First-principles data

[HSE06 on r2SCAN geometries] In₂O₃ in the amorphous state, In atom (bonded to 5 O; 2.54 Å from the defect) at interstitial H (charge +1; as a hydroxyl; nearest metals In at 2.5 Å, In at 2.5 Å, In at 2.7 Å, In at 2.8 Å and In at 2.9 Å) (remark: such values missed their lab check, which had only other elements; a learned potential made the glass): indium-115 quadrupolar coupling C_Q = -114 MHz
[LAK on r2SCAN geometries] amorphous InGaZnO_x (In/Ga/Zn molar ratio 2/1/1), In atom (bonded to 5 O; 3.89 Å from the defect) at an O vacancy holding two H (charge +2; as one H on metal and a hydroxyl; the missing O was bonded to 1 In, 1 Ga and 2 Zn; nearest metals In at 1.8 Å, Zn at 2.0 Å, Zn at 2.2 Å, Ga at 2.4 Å and Zn at 3.6 Å) (remark: such values missed their lab check, which had only other elements; a learned potential made the glass): indium-115 quadrupolar coupling C_Q = 303 MHz
[HSE06 on r2SCAN geometries] a-InGaO (In:Ga = 3:1), In atom (bonded to 5 O; 2.65 Å from the defect) at interstitial H (charge -1; as a hydroxyl; nearest metals In at 2.6 Å, In at 2.6 Å, In at 3.2 Å, Ga at 3.2 Å and In at 3.3 Å) (remark: such values missed their lab check, which had only other elements; a learned potential made the glass; it may ionize in a larger cell; metals trap two of the electrons, and in HSE06 such forms are almost never as stable as charge +1): indium-115 quadrupolar coupling C_Q = 181 MHz
[DFT (r2SCAN)] low-density a-InGaZnO₄ (ρ = 4.75 g/cm³), In atom (bonded to 4 O; to 5 O without the defect; 2.40 Å from the defect) at an O vacancy (charge +2; the missing O was bonded to 2 In and 1 Ga; nearest metals Ga at 2.0 Å, In at 2.4 Å, Zn at 2.8 Å, Ga at 2.8 Å and In at 2.8 Å) (remark: such values missed their lab check, which had only other elements; a learned potential made the glass; includes a lasting rearrangement of the glass): indium-115 quadrupolar coupling C_Q = -260 MHz, EFG asymmetry parameter η = 0.77
[HSE06 on r2SCAN geometries] amorphous InGaZnO_x (In/Ga/Zn molar ratio 4/1/1), In atom (with a share of the trapped electrons; neighbours O at 2.10, 2.16, 2.23 and 2.34 Å; nearest metal In at 2.74 Å; 4.59 Å from the defect) at interstitial H (charge -1; as a hydroxyl; nearest metals Ga at 2.5 Å, In at 2.6 Å, In at 2.7 Å, Ga at 2.8 Å and In at 3.1 Å) (remark: such values missed their lab check, which had only other elements; a learned potential made the glass; metals trap two of the electrons, and in HSE06 such forms are almost never as stable as charge +1; includes a lasting rearrangement of the glass; the sign means little, as η is near 1): indium-115 quadrupolar coupling C_Q = 279 MHz, EFG asymmetry parameter η = 0.99
[HSE06 on r2SCAN geometries] amorphous InGaZnO_x (In/Ga/Zn molar ratio 2/1/2), In atom (bonded to 5 O; 3.82 Å from the defect) (the higher in coupling of 2 such) at interstitial H (charge -1; as H on metal; nearest metals Zn at 1.7 Å, Zn at 1.7 Å, In at 2.7 Å, In at 3.2 Å and Zn at 3.4 Å) (remark: such values missed their lab check, which had only other elements; a learned potential made the glass; usually not the lowest form at this charge): indium-115 quadrupolar coupling C_Q = 163 MHz
[DFT (r2SCAN)] amorphous InGaZnO_x (In/Ga/Zn molar ratio 5/1/6), In atom (bonded to 5 O at 2.08 to 2.22 Å), defect-free, quenched sample 2 (remark: such values missed their lab check, which had only other elements; a learned potential made the glass): indium-115 quadrupolar coupling C_Q = -173 MHz, EFG asymmetry parameter η = 0.49
[LAK on r2SCAN geometries] a-InGaO (In:Ga = 1:1), In atom (bonded to 5 O at 2.05 to 2.19 Å) (the lower in coupling of 2 such), defect-free, quenched sample 3 (remark: such values missed their lab check, which had only other elements; a learned potential made the glass): indium-115 quadrupolar coupling C_Q = -200 MHz
[HSE06 on r2SCAN geometries] amorphous In-Zn oxide (In:Zn = 1:3), In atom (bonded to 6 O; 3.89 Å from the defect) at an O vacancy (charge +2; the missing O was bonded to 1 In and 3 Zn; nearest metals Zn at 2.1 Å, In at 2.2 Å, Zn at 2.3 Å, Zn at 2.4 Å and In at 3.4 Å) (remark: such values missed their lab check, which had only other elements; a learned potential made the glass; includes a lasting rearrangement of the glass): indium-115 quadrupolar coupling C_Q = -123 MHz
[DFT (r2SCAN)] amorphous In-Ga oxide (In:Ga = 1:5), In atom (bonded to 6 O; 2.98 Å from the defect) at interstitial H (charge +1; as a hydroxyl; nearest metals Ga at 2.4 Å, Ga at 2.5 Å, In at 2.5 Å, Ga at 2.8 Å and Ga at 2.9 Å) (remark: such values missed their lab check, which had only other elements; a learned potential made the glass): indium-115 quadrupolar coupling C_Q = 277 MHz, EFG asymmetry parameter η = 0.68
[LAK on r2SCAN geometries] amorphous InGaZnO_x (In/Ga/Zn molar ratio 10/1/1), In atom (bonded to 6 O; 3.65 Å from the defect) at interstitial H (charge -1; as H on metal; nearest metals In at 1.8 Å, In at 2.1 Å, Ga at 2.9 Å, In at 3.6 Å and In at 3.7 Å) (remark: such values missed their lab check, which had only other elements; a learned potential made the glass; usually not the lowest form at this charge; the sign means little, as η is near 1): indium-115 quadrupolar coupling C_Q = 71 MHz
[DFT (r2SCAN)] amorphous In-Ga-Zn oxide (In:Ga:Zn = 5:1:3), In atom (neighbours O at 2.04, 2.04, 2.08 and 2.08 Å; nearest metal Zn at 3.22 Å; 2.37 Å from the defect) at an O vacancy (charge +2; the missing O was bonded to 4 In; nearest metals In at 2.2 Å, In at 2.4 Å, In at 2.4 Å, In at 2.4 Å and Zn at 3.6 Å) (remark: such values missed their lab check, which had only other elements; a learned potential made the glass): indium-115 quadrupolar coupling C_Q = 233 MHz, EFG asymmetry parameter η = 0.57
[HSE06 on r2SCAN geometries] amorphous In-Ga oxide (In:Ga = 1:2), In atom (bonded to 5 O at 2.09 to 2.18 Å), defect-free, quenched sample 1 (remark: such values missed their lab check, which had only other elements; a learned potential made the glass): indium-115 quadrupolar coupling C_Q = 221 MHz
[HSE06 on r2SCAN geometries] amorphous InGaZnO_x (In/Ga/Zn molar ratio 3/1/1), In atom (bonded to 6 O; 3.82 Å from the defect) at an O vacancy holding one H (charge +1; as H on metal; the missing O was bonded to 3 In; nearest metals In at 2.1 Å, In at 2.1 Å, In at 2.1 Å, Ga at 3.5 Å and In at 3.8 Å) (remark: such values missed their lab check, which had only other elements; a learned potential made the glass; the sign means little, as η is near 1): indium-115 quadrupolar coupling C_Q = -170 MHz
[DFT (r2SCAN)] a-InGaO (In:Ga = 2:1), In atom (neighbours O at 2.10, 2.21, 2.22, 2.22 and 2.33 Å; H at 1.88 Å; nearest metal Ga at 3.04 Å; 1.88 Å from the defect) at an O vacancy holding two H (charge 0; as two H on metals; the missing O was bonded to 3 In and 1 Ga; nearest metals Ga at 1.9 Å, In at 2.2 Å, In at 2.3 Å, In at 2.5 Å and In at 3.4 Å) (remark: such values missed their lab check, which had only other elements; a learned potential made the glass): indium-115 quadrupolar coupling C_Q = -111 MHz, EFG asymmetry parameter η = 0.60
[LAK on r2SCAN geometries] amorphous In-Ga-Zn oxide (In:Ga:Zn = 4:2:3), In atom (bonded to 5 O; 3.83 Å from the defect) at interstitial H (charge -1; as H on metal; nearest metals Zn at 1.6 Å, In at 1.9 Å, In at 2.4 Å, In at 3.1 Å and In at 3.2 Å) (remark: such values missed their lab check, which had only other elements; a learned potential made the glass; usually not the lowest form at this charge; includes a lasting rearrangement of the glass): indium-115 quadrupolar coupling C_Q = 121 MHz
[LAK on r2SCAN geometries] amorphous InGaZnO_x (In/Ga/Zn molar ratio 1/2/1), In atom (bonded to 5 O; to 6 O without the defect; 3.87 Å from the defect) at interstitial H (charge -1; as H on metal; nearest metals Zn at 1.6 Å, In at 1.9 Å, Ga at 2.8 Å, In at 2.9 Å and In at 2.9 Å) (remark: such values missed their lab check, which had only other elements; a learned potential made the glass; usually not the lowest form at this charge): indium-115 quadrupolar coupling C_Q = -350 MHz
[DFT (r2SCAN)] amorphous InGaZnO_x (In/Ga/Zn molar ratio 2/2/1), In atom (neighbours O at 2.07, 2.11, 2.11, 2.22 and 2.22 Å; nearest metal Ga at 3.27 Å; 2.59 Å from the defect) at interstitial H (charge +1; as a hydroxyl; nearest metals In at 2.6 Å, In at 2.8 Å, In at 2.9 Å, In at 3.0 Å and Ga at 3.1 Å) (remark: such values missed their lab check, which had only other elements; a learned potential made the glass; the sign means little, as η is near 1): indium-115 quadrupolar coupling C_Q = 183 MHz, EFG asymmetry parameter η = 1
[HSE06 on r2SCAN geometries] amorphous InGaZnO_x (In/Ga/Zn molar ratio 1/3/2), In atom (bonded to 5 O; 3.14 Å from the defect) at interstitial H (charge -1; as a hydroxyl; nearest metals Ga at 2.4 Å, Zn at 2.7 Å, Ga at 2.9 Å, In at 3.1 Å and In at 3.2 Å) (remark: such values missed their lab check, which had only other elements; a learned potential made the glass; metals trap two of the electrons, and in HSE06 such forms are almost never as stable as charge +1; includes a lasting rearrangement of the glass): indium-115 quadrupolar coupling C_Q = -300 MHz
[DFT (r2SCAN)] amorphous In-Ga-Zn oxide (In:Ga:Zn = 1:3:6), In atom (bonded to 5 O; 3.62 Å from the defect) at an O vacancy holding one H (charge +1; as H on metal; the missing O was bonded to 2 In, 1 Ga and 1 Zn; nearest metals In at 1.8 Å, Zn at 2.2 Å, Ga at 2.2 Å, In at 2.5 Å and Zn at 3.4 Å) (remark: such values missed their lab check, which had only other elements; a learned potential made the glass; includes a lasting rearrangement of the glass): indium-115 quadrupolar coupling C_Q = 265 MHz, EFG asymmetry parameter η = 0.37
[HSE06 on r2SCAN geometries] a-InZnO (In:Zn = 5:1), In atom (neighbours O at 2.11, 2.14, 2.17, 2.17 and 2.30 Å; nearest metal Zn at 3.00 Å; 2.15 Å from the defect) at an O vacancy (charge +2; the missing O was bonded to 4 In; nearest metals In at 2.1 Å, In at 2.2 Å, In at 2.4 Å, In at 2.8 Å and In at 3.6 Å) (remark: such values missed their lab check, which had only other elements; a learned potential made the glass): indium-115 quadrupolar coupling C_Q = 301 MHz, EFG asymmetry parameter η = 0.64
[DFT (r2SCAN)] amorphous In-Zn oxide (In:Zn = 2:1), In atom (bonded to 5 O; 3.92 Å from the defect) at interstitial H (charge -1; as H on metal; nearest metals In at 1.9 Å, In at 2.1 Å, In at 3.6 Å, In at 3.7 Å and In at 3.8 Å) (remark: such values missed their lab check, which had only other elements; a learned potential made the glass; usually not the lowest form at this charge; the sign means little, as η is near 1): indium-115 quadrupolar coupling C_Q = 276 MHz, EFG asymmetry parameter η = 0.90